Si2Ta (No. 180), C40 structure, uniaxial tension along [10-10], all other stress components relaxed
functional: r²SCAN
lateral strain ε_lat parallel to [-12-10] at 1% axial extension: -0.1 %
lateral strain ε_lat parallel to [-12-10] at 2.5% axial extension: -0.4 %
lateral strain ε_lat parallel to [-12-10] at 5% axial extension: -0.8 %
lateral strain ε_lat parallel to [-12-10] at 7.5% axial extension: -1.2 %
lateral strain ε_lat parallel to [-12-10] at 10% axial extension: -1.7 %
lateral strain ε_lat parallel to [-12-10] at 12.5% axial extension: -2.1 %